First-principles data

1. single N adatom on unpassivated Ti-terminated TiN(111): transition-state theory on RPBE with rev-vdW-DF2's prefactor (remark: the same calculation in r2SCAN+rVV10 missed its lab check on barriers; the program warned about an electronic state; the slab's magnetism may be an artefact) single-path hopping rate in the most favourable direction at 25 °C 6.1 s⁻¹, single-path hopping rate in the most favourable direction at 100 °C 1700 s⁻¹, single-path hopping rate in the most favourable direction at 250 °C 1.1e+06 s⁻¹, single-path hopping rate in the most favourable direction at 400 °C 3.8e+07 s⁻¹
2. single Ag adatom on the Ni(111) surface: transition-state theory on RPBE (remark: the same calculation in r2SCAN+rVV10 missed its lab check on barriers; only a scale, as the barrier is under 3 kT) single-path hopping rate in the most favourable direction at 25 °C 1.9e+11 s⁻¹, single-path hopping rate in the most favourable direction at 100 °C 2.7e+11 s⁻¹, single-path hopping rate in the most favourable direction at 250 °C 3.9e+11 s⁻¹, single-path hopping rate in the most favourable direction at 400 °C 4.9e+11 s⁻¹
3. single Cu adatom on the W(110) surface alloy with 25 at.% Au in the outermost layer: transition-state theory on r2SCAN+rVV10 (remark: not checked against measurements; the added element's arrangement is assumed) single-path hopping rate in the most favourable direction at 25 °C 30 s⁻¹, single-path hopping rate in the most favourable direction at 100 °C 4600 s⁻¹, single-path hopping rate in the most favourable direction at 250 °C 1.4e+06 s⁻¹, single-path hopping rate in the most favourable direction at 400 °C 3.3e+07 s⁻¹
4. single Ru adatom on the Cu(110) surface: transition-state theory on RPBE with r2SCAN+rVV10's prefactor (remark: the same calculation in r2SCAN+rVV10 missed its lab check on barriers; the adatom is metastable, as it's lower once it enters or rearranges the surface) single-path hopping rate in the most favourable direction at 25 °C 510000 s⁻¹, single-path hopping rate in the most favourable direction at 100 °C 1.1e+07 s⁻¹, single-path hopping rate in the most favourable direction at 250 °C 3.9e+08 s⁻¹, single-path hopping rate in the most favourable direction at 400 °C 2.8e+09 s⁻¹
5. single Cu adatom on the Nb(110) surface: transition-state theory on r2SCAN+rVV10 (remark: this method missed its lab check on barriers) single-path hopping rate in the most favourable direction at 25 °C 5.2e+07 s⁻¹, single-path hopping rate in the most favourable direction at 100 °C 3.9e+08 s⁻¹, single-path hopping rate in the most favourable direction at 250 °C 3.8e+09 s⁻¹, single-path hopping rate in the most favourable direction at 400 °C 1.3e+10 s⁻¹
6. lone tungsten atom on ruthenium (0001) carrying 25% of a monolayer of chlorine: transition-state theory on r2SCAN+rVV10 (remark: not checked against measurements; the adatom is metastable, as it's lower once it enters or rearranges the surface; it has partly or wholly broken a bond of the surface; the slab's magnetism may be an artefact; the added element's arrangement is assumed; the prefactor is assumed, and may be tenfold off) single-path hopping rate in the most favourable direction at 25 °C 1.4e-06 s⁻¹, single-path hopping rate in the most favourable direction at 100 °C 0.0099 s⁻¹, single-path hopping rate in the most favourable direction at 250 °C 260 s⁻¹, single-path hopping rate in the most favourable direction at 400 °C 77000 s⁻¹
7. single Co adatom on the Pd(100) surface: transition-state theory on r2SCAN+rVV10 with PBEsol's prefactor (remark: this method missed its lab check on barriers; the slab's magnetism may be an artefact) single-path hopping rate in the most favourable direction at 25 °C 0.00053 s⁻¹, single-path hopping rate in the most favourable direction at 100 °C 0.83 s⁻¹, single-path hopping rate in the most favourable direction at 250 °C 3700 s⁻¹, single-path hopping rate in the most favourable direction at 400 °C 380000 s⁻¹
8. single Ir adatom on unpassivated W-terminated WC(0001): transition-state theory on rev-vdW-DF2 with r2SCAN+rVV10's prefactor (remark: the same calculation in r2SCAN+rVV10 missed its lab check on barriers) single-path hopping rate in the most favourable direction at 25 °C 0.040 s⁻¹, single-path hopping rate in the most favourable direction at 100 °C 24 s⁻¹, single-path hopping rate in the most favourable direction at 250 °C 35000 s⁻¹, single-path hopping rate in the most favourable direction at 400 °C 2e+06 s⁻¹
9. single Cu adatom on the Au(111) surface: transition-state theory on RPBE with r2SCAN+rVV10's prefactor (remark: the same calculation in r2SCAN+rVV10 missed its lab check on barriers; only a scale, as the barrier is under 3 kT) single-path hopping rate in the most favourable direction at 250 °C 2.7e+11 s⁻¹, single-path hopping rate in the most favourable direction at 400 °C 4.5e+11 s⁻¹
10. single zinc atom supported on bare m-ZrO₂(1̄11): transition-state theory on r2SCAN+rVV10 (remark: this method missed its lab check on barriers) single-path hopping rate in the most favourable direction at 25 °C 6.6e+08 s⁻¹, single-path hopping rate in the most favourable direction at 100 °C 5.2e+09 s⁻¹, single-path hopping rate in the most favourable direction at 250 °C 5.4e+10 s⁻¹, single-path hopping rate in the most favourable direction at 400 °C 2e+11 s⁻¹
11. one adsorbed Ru atom on the bare (101̄0) surface of GaN: transition-state theory on HSE06//r2SCAN+rVV10 with r2SCAN+rVV10's prefactor (remark: the same calculation in r2SCAN+rVV10 missed its lab check on barriers) single-path hopping rate in the most favourable direction at 25 °C 5.5e+10 s⁻¹
12. single Mo adatom on the Ta(110) surface alloy with 25 at.% In in the outermost layer: transition-state theory on r2SCAN+rVV10 (remark: not checked against measurements; the added element's arrangement is assumed) single-path hopping rate in the most favourable direction at 25 °C 3.9e-11 s⁻¹, single-path hopping rate in the most favourable direction at 100 °C 1.9e-06 s⁻¹, single-path hopping rate in the most favourable direction at 250 °C 0.42 s⁻¹, single-path hopping rate in the most favourable direction at 400 °C 380 s⁻¹
13. single Ni adatom on the Ag(111) surface: transition-state theory on PBEsol with r2SCAN+rVV10's prefactor (remark: the same calculation in r2SCAN+rVV10 missed its lab check on barriers; only a scale, as the barrier is under 3 kT) single-path hopping rate in the most favourable direction at 25 °C 1.1e+11 s⁻¹, single-path hopping rate in the most favourable direction at 100 °C 2e+11 s⁻¹, single-path hopping rate in the most favourable direction at 250 °C 3.9e+11 s⁻¹, single-path hopping rate in the most favourable direction at 400 °C 5.7e+11 s⁻¹
14. single In adatom on the Mo(110) surface: transition-state theory on r2SCAN+rVV10 (remark: this method missed its lab check on barriers) single-path hopping rate in the most favourable direction at 25 °C 2.6e+07 s⁻¹, single-path hopping rate in the most favourable direction at 100 °C 2.4e+08 s⁻¹, single-path hopping rate in the most favourable direction at 250 °C 3.2e+09 s⁻¹, single-path hopping rate in the most favourable direction at 400 °C 1.3e+10 s⁻¹
15. single Si adatom on bare C54-TiSi2(001): transition-state theory on rev-vdW-DF2 with r2SCAN+rVV10's prefactor (remark: the same calculation in r2SCAN+rVV10 missed its lab check on barriers; the thin slab distorts; the surface is metastable, as it has a lower form) single-path hopping rate in the most favourable direction at 25 °C 0.0027 s⁻¹, single-path hopping rate in the most favourable direction at 100 °C 3.2 s⁻¹, single-path hopping rate in the most favourable direction at 250 °C 10000 s⁻¹, single-path hopping rate in the most favourable direction at 400 °C 910000 s⁻¹
16. a single Co adatom on monolayer MoTe2: transition-state theory on rev-vdW-DF2 with r2SCAN+rVV10's prefactor (remark: the same calculation in r2SCAN+rVV10 missed its lab check on barriers; the adatom is metastable, as it's lower once it enters or rearranges the surface; assumes that the spin changes freely along the path) single-path hopping rate in the most favourable direction at 25 °C 4.1e-06 s⁻¹, single-path hopping rate in the most favourable direction at 100 °C 0.022 s⁻¹, single-path hopping rate in the most favourable direction at 250 °C 400 s⁻¹, single-path hopping rate in the most favourable direction at 400 °C 93000 s⁻¹
17. single adsorbed Ir atom on Ir(111) surface-alloyed with W to 25% of the top layer: transition-state theory on PBEsol with r2SCAN+rVV10's prefactor (remark: not checked against measurements; the added element's arrangement is assumed) single-path hopping rate in the most favourable direction at 25 °C 8.4e-06 s⁻¹, single-path hopping rate in the most favourable direction at 100 °C 0.028 s⁻¹, single-path hopping rate in the most favourable direction at 250 °C 290 s⁻¹, single-path hopping rate in the most favourable direction at 400 °C 49000 s⁻¹
18. lone cobalt adatom on monolayer WS₂: transition-state theory on r2SCAN+rVV10 (remark: this method missed its lab check on barriers) single-path hopping rate in the most favourable direction at 25 °C 0.0099 s⁻¹, single-path hopping rate in the most favourable direction at 100 °C 8.9 s⁻¹, single-path hopping rate in the most favourable direction at 250 °C 21000 s⁻¹, single-path hopping rate in the most favourable direction at 400 °C 1.5e+06 s⁻¹
19. one adsorbed Ir atom on the bare (101̄0) surface of AlN: transition-state theory on PBEsol with r2SCAN+rVV10's prefactor (remark: the same calculation in r2SCAN+rVV10 missed its lab check on barriers; assumes that the spin changes freely along the path) single-path hopping rate in the most favourable direction at 25 °C 950 s⁻¹, single-path hopping rate in the most favourable direction at 100 °C 75000 s⁻¹, single-path hopping rate in the most favourable direction at 250 °C 1.1e+07 s⁻¹, single-path hopping rate in the most favourable direction at 400 °C 1.7e+08 s⁻¹
20. one adsorbed Cu atom on the bare (100) surface of TaC: transition-state theory on rev-vdW-DF2 with r2SCAN+rVV10's prefactor (remark: the same calculation in r2SCAN+rVV10 missed its lab check on barriers; only a scale, as the barrier is under 3 kT) single-path hopping rate in the most favourable direction at 400 °C 1.1e+11 s⁻¹
21. a single Mo adatom on V(110): transition-state theory on r2SCAN+rVV10 with PBEsol's prefactor (remark: this method missed its lab check on barriers; the slab's magnetism may be an artefact) single-path hopping rate in the most favourable direction at 25 °C 1.1e+07 s⁻¹, single-path hopping rate in the most favourable direction at 100 °C 1.2e+08 s⁻¹, single-path hopping rate in the most favourable direction at 250 °C 1.9e+09 s⁻¹, single-path hopping rate in the most favourable direction at 400 °C 8.9e+09 s⁻¹
22. single Rh adatom on a (1×1) Ir bilayer on Rh(111): transition-state theory on r2SCAN+rVV10 with PBEsol's prefactor (remark: not checked against measurements; the program warned about an electronic state; the slab's magnetism may be an artefact; the added element's arrangement is assumed) single-path hopping rate in the most favourable direction at 25 °C 6.8e+08 s⁻¹, single-path hopping rate in the most favourable direction at 100 °C 3.5e+09 s⁻¹, single-path hopping rate in the most favourable direction at 250 °C 2.2e+10 s⁻¹, single-path hopping rate in the most favourable direction at 400 °C 6.2e+10 s⁻¹
23. isolated O_ad on θ-TaN(0001) (clean, Ta termination): transition-state theory on RPBE with rev-vdW-DF2's prefactor (remark: the same calculation in r2SCAN+rVV10 missed its lab check on barriers) single-path hopping rate in the most favourable direction at 25 °C 0.059 s⁻¹, single-path hopping rate in the most favourable direction at 100 °C 43 s⁻¹, single-path hopping rate in the most favourable direction at 250 °C 81000 s⁻¹, single-path hopping rate in the most favourable direction at 400 °C 5.3e+06 s⁻¹
24. single Cu adatom on the Al(111) surface: transition-state theory on PBEsol with r2SCAN+rVV10's prefactor (remark: the same calculation in r2SCAN+rVV10 missed its lab check on barriers; only a scale, as the barrier is under 3 kT) single-path hopping rate in the most favourable direction at 25 °C 1.3e+12 s⁻¹, single-path hopping rate in the most favourable direction at 100 °C 1.5e+12 s⁻¹, single-path hopping rate in the most favourable direction at 250 °C 1.7e+12 s⁻¹, single-path hopping rate in the most favourable direction at 400 °C 1.9e+12 s⁻¹